{"compound": "rhombohedral lanthanum cobalt manganite", "method": "DFT-PBEsol", "bulk modulus [GPa]": 180}
{"compound": "LaPdSi", "space_group": "I41md", "method": "BEEF-vdW", "density of states within about 0.4 eV of the Fermi level [states/eV per atom]": 0.649}